First-principles data

crystal & symmetry & system & functional & result \\
\hline
orthorhombic NiGe & Pnma & +2% uniaxial strain along [001], other dimensions held & PET-OMAD-S (machine-learned potential) & strain energy Es 2.809 meV atom⁻¹; stress along the uniaxial loading direction (positive for tension) 3.308 GPa \\
Al2GaZr & I4/mmm, No. 139 & - & PET-OMAD-S (machine-learned potential) & formation energy -0.5 eV per atom \\
ordered Ge0.125Si0.875 & Pmm2, No. 25 & +3% strain applied along the [001] axis & r2SCAN meta-GGA & a 3.839 Å; lattice constant b 7.676 Å; c 5.620 Å; crystallographic density Dx 2.700 g cm⁻³; mean distance to the closest neighbouring atom 2.370 Å; smallest first-neighbour distance of silicon 2.363 Å \\
As2BeSi & Pna21, No. 33 & - & PBEsol+D3(BJ) & electron effective mass 0.33 m_0 \\
AgCdGaSe3 & Cm, No. 8 & - & PET-OMat-S (machine-learned potential) & average volume per atom 27 Å3/atom \\
cesium dichlorobromide & R-3m, No. 166 & - & HSE06 hybrid DFT & theoretical minimum direct band gap 4.073 eV; reciprocal of the direction-averaged inverse hole effective mass 2.712 m_0; GH 4.44 GPa; E_VRH 11.50 GPa; C11 15.16 GPa; C12 7.14 GPa \\
Ga2Al2Sb3As & Pmm2 & - & HISS & theoretical energy gap 1.1 eV \\
Zr4C2SSe & P-6m2 & - & HSE03+SOC & average volume per atom 16 Å3/atom \\
O9SnSr3Ti2 & P-3m1, No. 164 & - & HSE06 hybrid DFT & formation energy -2.9 eV per atom \\
CoGa3Ni2 & P4/mmm, No. 123 & at a pressure of 6 GPa & AM05 & near-Fermi-level density of states (DOS, window half-width ≈ 0.2 eV) 0.538 states/eV per atom \\
Al5AsPSb3 & R3m, No. 160 & - & HSE06 hybrid DFT & theoretical energy gap 1.0 eV \\
BaO6SrTeZn & Cm, No. 8 & - & BLYP & theoretical energy gap 0.9 eV \\
Hf4InRh & P4/mmm, No. 123 & - & vdW-DF2 & average volume per atom 22 Å3/atom \\
CuO4Sr2Zn & P4/mmm, No. 123 & +2% (001) biaxial strain & DFT (PBEsol) & near-Fermi-level density of states (DOS, window half-width ≈ 0.2 eV) 0.092 states/eV per atom; strain energy Es 7.940 meV atom⁻¹; average in-plane stress (tensile positive) 3.923 GPa \\
AsIn5N2P2 & R3m, No. 160 & - & DFT (PBEsol) & lowest ω_opt(Γ) (< 0 if imaginary) 32.08 cm⁻¹ \\
WS3 & Imma & - & r2SCAN meta-GGA & crystallographic density Dx 5.986 g cm⁻³; mean distance to the closest neighbouring atom 2.320 Å; a 6.723 Å; lattice constant b 8.200 Å; c 5.637 Å; average distance between W and its 6 nearest neighbours 2.361 Å \\